Computed values

crystal	space group	system	functional	remark	result
amorphous In-Ga oxide (In:Ga = 1:1)	-	Ga atom (with a share of the trapped electrons; neighbours O at 1.86, 1.88 and 1.97 Å; nearest metal Ga at 2.58 Å; 1.53 Å from the defect) at an O vacancy (charge 0; the missing O was bonded to 1 In and 2 Ga; nearest metals Ga at 1.5 Å, Ga at 1.6 Å, In at 2.3 Å, In at 3.5 Å and Ga at 3.6 Å)	r2SCAN ΔSCF	not checked against measurements; a learned potential made the glass; includes a lasting rearrangement of the glass	core-level Ga 2p binding-energy shift (relative to its element's mean in the defect-free film) -0.24 eV
CuAu-I ordered In$_{0.5}$Ga$_{0.5}$As	P$\bar{4}$m2, tetragonal	As-on-Ga antisite defect, In and Ga in alternate (001) planes (the real alloy is mostly random), charge 0, atom: Ga with 4 As at 2.44 to 2.48 Å, 4.3 Å from the defect	r2SCAN ΔSCF	such values missed their lab check, which had only other elements; one k-point can split like atoms by about 0.3 eV	core-level Ga 2p binding-energy shift (relative to the perfect crystal) -0.10 eV; initial-state part of the Ga 2p shift (relative to the perfect crystal) -0.03 eV; final-state (screening) part of the Ga 2p shift (relative to the perfect crystal) -0.07 eV
a-InGaZnO (In:Ga:Zn = 2:1:1)	-	Ga atom (with a share of the trapped electrons; neighbours O at 1.85, 1.85 and 1.97 Å; nearest metal In at 2.77 Å; 5.24 Å from the defect) at interstitial H (charge -1; as a hydroxyl; nearest metals Ga at 2.4 Å, Zn at 2.6 Å, Ga at 2.6 Å, Ga at 2.6 Å and In at 2.9 Å)	HSE06 ΔSCF on r2SCAN geometries	not checked against measurements; a learned potential made the glass; the structure isn't a minimum in HSE06; metals trap two of the electrons, and in HSE06 such forms are almost never as stable as charge +1; includes a lasting rearrangement of the glass; without the cell's charged background, about 0.2 eV higher per unit of positive charge	core-level Ga 2p binding-energy shift (relative to its element's mean in the defect-free film) -0.15 eV
amorphous Ga-Zn oxide (Ga:Zn = 1:2)	-	metal atom (of those within 4 Å) whose 1s level changes most at interstitial H (charge +1)	LAK ΔSCF on r2SCAN geometries	not checked against measurements; a learned potential made the glass; without the cell's charged background, about 0.2 eV higher per unit of positive charge; most sites include a lasting rearrangement of the glass	core-level Ga 2p binding-energy shift (relative to its element's mean in the defect-free film, mean over 5 sites where that is Ga) 0.15 eV; core-level Ga 2p binding-energy shift (relative to its element's mean in the defect-free film, lowest of 5 sites where that is Ga) -0.11 eV; core-level Ga 2p binding-energy shift (relative to its element's mean in the defect-free film, highest of 5 sites where that is Ga) 0.47 eV
amorphous SiO$_{2}$ film on amorphous InGaZnO$_{4}$	-	Ga atom (bonded to 5 O at 1.91 to 1.97 Å; 0.3 Å into the amorphous InGaZnO4 from the interface) in a stack	r2SCAN ΔSCF on HSE06 geometries	atoms' shifts narrowly missed their lab check; one small model of the interface	core-level Ga 2p binding-energy shift (relative to the mean line inside the amorphous InGaZnO4) 0.45 eV
non-crystalline In-Ga oxide of metal composition In:Ga = 3:1	-	Ga atom (with a share of the trapped electrons; neighbours O at 1.87, 1.87 and 1.90 Å; nearest metal Ga at 2.58 Å; 1.6 Å from the defect) at an O vacancy (charge 0; the missing O was bonded to 1 In and 2 Ga; nearest metals Ga at 1.6 Å, Ga at 1.9 Å, In at 2.0 Å, Ga at 3.2 Å and In at 3.2 Å)	r2SCAN ΔSCF	not checked against measurements; a learned potential made the glass	core-level Ga 2p binding-energy shift (relative to its element's mean in the defect-free film) -0.24 eV
non-crystalline InGaZnO$_{4}$ formed by cooling at 270 kelvin per picosecond	-	Ga atom (with a share of the trapped electrons; neighbours O at 1.85, 1.92 and 1.96 Å; nearest metal In at 2.76 Å; 1.69 Å from the defect) at an O vacancy (charge 0; the missing O was bonded to 1 In, 1 Ga and 2 Zn; nearest metals Ga at 1.7 Å, In at 1.8 Å, Zn at 2.5 Å, Zn at 2.6 Å and Ga at 3.4 Å)	HSE06 ΔSCF on r2SCAN geometries	not checked against measurements; a learned potential made the glass	core-level Ga 2p binding-energy shift (relative to its element's mean in the defect-free film) -0.50 eV
a-InGaZnO (In:Ga:Zn = 2:3:1)	-	Ga atom (neighbours O at 1.79, 1.80, 1.87 and 1.91 Å; nearest metal Zn at 2.93 Å; 2.42 Å from the defect) at interstitial H (charge +1; as a hydroxyl; nearest metals Ga at 2.4 Å, Ga at 2.5 Å, Ga at 2.8 Å, Ga at 2.8 Å and In at 3.2 Å)	LAK ΔSCF on r2SCAN geometries	not checked against measurements; a learned potential made the glass; without the cell's charged background, about 0.2 eV higher per unit of positive charge	core-level Ga 2p binding-energy shift (relative to its element's mean in the defect-free film) 0.44 eV
amorphous-phase Ga$_{2}$O$_{3}$	-	Ga atom (neighbours O at 1.84, 1.91, 1.97 and 2.01 Å; H at 1.71 Å; nearest metal Ga at 2.85 Å; 1.71 Å from the defect) at an O vacancy holding two H (charge +2; as one H on metal and a hydroxyl; the missing O was bonded to 3 Ga; nearest metals Ga at 1.8 Å, Ga at 1.9 Å, Ga at 2.4 Å, Ga at 3.1 Å and Ga at 3.5 Å)	HSE06 ΔSCF on r2SCAN geometries	not checked against measurements; a learned potential made the glass; without the cell's charged background, about 0.2 eV higher per unit of positive charge	core-level Ga 2p binding-energy shift (relative to its element's mean in the defect-free film) 0.52 eV
zinc blende GaAs	F$\bar{4}$3m, cubic	vacancy on the Ga sublattice complexed with a vacancy on the As sublattice, charge 0, atom: Ga with 3 As at 2.39 to 2.40 Å, 3.0 Å from the defect	HSE06 ΔSCF on r2SCAN geometries	such values missed their lab check, which had only other elements; one k-point can split like atoms by about 0.3 eV	core-level Ga 2p binding-energy shift (relative to the perfect crystal) 0.72 eV
amorphous In-Ga-Zn oxide (In:Ga:Zn = 1:4:1)	-	Ga atom (neighbours O at 1.83, 1.84, 1.87 and 1.90 Å; nearest metal Ga at 2.87 Å; 2.75 Å from the defect) at interstitial H (charge +1; as a hydroxyl; nearest metals Ga at 2.5 Å, In at 2.7 Å, Ga at 2.8 Å, In at 3.1 Å and Ga at 3.2 Å)	HSE06 ΔSCF on r2SCAN geometries	not checked against measurements; a learned potential made the glass; without the cell's charged background, about 0.2 eV higher per unit of positive charge	core-level Ga 2p binding-energy shift (relative to its element's mean in the defect-free film) 0.14 eV
non-crystalline Ga-Zn oxide of metal composition Ga:Zn = 2:1	-	Ga atom (neighbours O at 1.82, 1.87, 1.92 and 1.96 Å; nearest metal Ga at 3.03 Å; 2.44 Å from the defect) at an O vacancy (charge +2; the missing O was bonded to 3 Ga; nearest metals Ga at 2.0 Å, Ga at 2.2 Å, Ga at 2.4 Å, Zn at 3.1 Å and Ga at 3.1 Å)	r2SCAN ΔSCF	not checked against measurements; a learned potential made the glass; without the cell's charged background, about 0.2 eV higher per unit of positive charge	core-level Ga 2p binding-energy shift (relative to its element's mean in the defect-free film) 1.04 eV
Al$_{2}$O$_{3}$/Al$_{0.25}$Ga$_{0.75}$N(0001)	-	Ga atom (bonded to 1 O at 1.84 Å and 3 N at 1.93 to 1.95 Å; 1.1 Å into the Al0.25Ga0.75N from the interface at the Ga face (0001) of Al0.25Ga0.75N) in a stack	HSE06 ΔSCF	atoms' shifts narrowly missed their lab check; one small model of the interface; the glass has partly ordered	core-level Ga 2p binding-energy shift (relative to the mean line inside the Al0.25Ga0.75N) 0.21 eV
amorphous Al$_{2}$O$_{3}$ film on amorphous InGa$_{3}$Zn$_{2}$O$_{8}$	-	Ga atom (bonded to 1 H at 1.65 Å and 3 O at 1.79 to 1.89 Å; bonded to the added H; 0.6 Å into the amorphous InGa3Zn2O8 from the interface) at an O vacancy with added 2 H (charge +2; 0.9 Å into the amorphous InGa3Zn2O8 from the interface) in a stack	r2SCAN ΔSCF on HSE06 geometries	atoms' shifts narrowly missed their lab check; one small model of the interface; includes a wider rearrangement of the stack	core-level Ga 2p binding-energy shift (relative to the mean line inside the amorphous InGa3Zn2O8 without the defect) 0.69 eV
non-crystalline In-Ga oxide of metal composition In:Ga = 1:2	-	Ga atom (neighbours O at 1.77, 1.78 and 1.82 Å; nearest metal Ga at 3.20 Å; 2.11 Å from the defect) at an O vacancy (charge +2; the missing O was bonded to 2 In and 1 Ga; nearest metals Ga at 2.1 Å, In at 2.4 Å, In at 2.7 Å, Ga at 3.0 Å and Ga at 3.4 Å)	LAK ΔSCF on r2SCAN geometries	not checked against measurements; a learned potential made the glass; without the cell's charged background, about 0.2 eV higher per unit of positive charge	core-level Ga 2p binding-energy shift (relative to its element's mean in the defect-free film) 1.00 eV
a-InGaZnO (In:Ga:Zn = 2:1:2)	-	Ga atom (neighbours O at 1.81, 1.84 and 1.84 Å; H at 1.65 Å; nearest metal Zn at 3.12 Å; 1.65 Å from the defect) at an O vacancy holding one H (charge -1; as H on metal; the missing O was bonded to 1 In, 1 Ga and 1 Zn; nearest metals Ga at 1.8 Å, Zn at 2.0 Å, In at 2.5 Å, Zn at 3.0 Å and Zn at 3.3 Å)	r2SCAN ΔSCF	not checked against measurements; a learned potential made the glass; it may ionize in a larger cell; metals trap two of the electrons, and in HSE06 such forms are almost never as stable as charge +1; includes a lasting rearrangement of the glass; without the cell's charged background, about 0.2 eV higher per unit of positive charge	core-level Ga 2p binding-energy shift (relative to its element's mean in the defect-free film) 0.12 eV